First-principles data

solid Hf(C13H14Si)(NMe2)2 (C13H14Si has SMILES c1c[cH-]c([Si]2(c3cc[cH-]c3)CCC2)c1) (molecular crystal, SG P-1, 2 f.u./primitive cell, hypothetical packing modeled on the Zr analog) was studied in rev-vdW-DF2, where its Hf-N bond length (avg.) equals 2.077 Å, its Hf-C bond length (avg.) equals 2.554 Å, its min. intermol. C-H dist. equals 2.71 Å, its nearest H–H distance between neighbouring molecules equals 2.20 Å and its nearest C–C distance between neighbouring molecules equals 3.37 Å.
Within rev-vdW-DF2, solid Hf(C5Me5)(C9H13N2)(Me)2 (C9H13N2 has SMILES CC(C)(C)N=Cc1ccc[n-]1) (P21/c molecular crystal with 4 formula units in the primitive unit cell) is found to have a Hf-N bond length (avg.) of 2.320 Å, a Hf-C bond length (avg.) of 2.445 Å, a nearest H–H distance between neighbouring molecules of 2.04 Å, a min. intermol. C-H dist. of 2.80 Å, a min. intermol. N-H dist. of 2.91 Å and a min. intermol. Hf-C dist. of 4.20 Å.
solid Hf(C15H27NSi)(C5H5)(Me) (C15H27NSi has SMILES Cc1c(C)c(C)[c-]([Si](C)(C)[N-]C(C)(C)C)c1C) (molecular crystal, space group Pna21, 4 formula units per primitive cell, hypothetical packing copied from the Zr analogue, an ordered model of a disordered crystal) was studied in rev-vdW-DF2, where its Hf-N bond length (avg.) equals 2.123 Å, its Hf-C bond length (avg.) equals 2.505 Å, its min. intermol. C-H dist. equals 2.61 Å, its nearest C–C distance between neighbouring molecules equals 3.32 Å and its nearest H–H distance between neighbouring molecules equals 2.19 Å.